{"formula": "amorphous SiO2 with 4.1 OH per nm²", "case": "H2 adsorbed on a full inhibitor layer of (diethylamino)trimethylsilane (bound by SiMe3(NEt2) + H* → SiC3H9* + C4H11N; 2.8 per nm²), 1.45 nm² cell, gas at 10 Pa", "xc": "transition-state theory on HSE06-D3(BJ)//r2SCAN+rVV10", "remark": "r2SCAN+rVV10 missed its lab check on layers' densities and losses; one patch of a glass that a learned potential made; the slab has a lower form", "log10 of the fractional coverage of physisorbed or chemisorbed intact molecules in equilibrium with the gas at 250 °C, not counting reactions": -6.3}